First-principles data

- initially bare Si0.5Ge0.5(100), with buckled dimers (p(2×2)), after adsorbing 16.3 F per nm², 1.23 nm² cell: r2SCAN+rVV10 (remark: a rebuilt layer, which a real surface needn't reach; one random arrangement of the alloy) number of broken back bonds per cell 15
- silanol-terminated α-cristobalite SiO₂(101) (4.9 single silanols/nm²) with 4.9 OH/nm² replaced by Cl, 1.63 nm² cell: r2SCAN+rVV10 number of broken back bonds per cell 0.0
- initially unpassivated InP(110) with chlorine adsorbed to an areal density of 10.9 atoms/nm², 1.47 nm² cell: r2SCAN+rVV10 (remark: a rebuilt layer, which a real surface needn't reach) number of broken back bonds per cell 18
- H adsorbed on clean Al(111), coverage 10.9 nm⁻², 0.83 nm² cell: r2SCAN+rVV10 (remark: a rebuilt layer, which a real surface needn't reach) number of broken back bonds per cell 8
- initially bare cubic TaN(100), after replacing 5.2 N per nm² by 3 F each, 0.77 nm² cell: r2SCAN+rVV10 (remark: a rebuilt layer, which a real surface needn't reach; r2SCAN+rVV10's magnetism here may be an artefact; the slab may be too thin; the starting surface has a lower form) number of broken back bonds per cell 12
- surface formed by adsorbing HCl on bare rutile SnO₂(110) at an areal density of 1.6 nm⁻², 1.29 nm² cell: r2SCAN+rVV10 (remark: sensitive to the slab's thickness) number of broken back bonds per cell 0.0
- AlN(10-10), with one OH on each top Al and one H on each top N, after adsorbing 2.2 HCl per nm², 0.93 nm² cell: r2SCAN+rVV10 (remark: a rebuilt layer, which a real surface needn't reach; the starting surface has a lower form) number of broken back bonds per cell 3
- initially clean NiSi(010) (Pnma setting, b the shortest axis) after adsorption of 10.6 Br/nm², 1.13 nm² cell: r2SCAN+rVV10 (remark: a rebuilt layer, which a real surface needn't reach; the starting surface has a lower form) number of broken back bonds per cell 13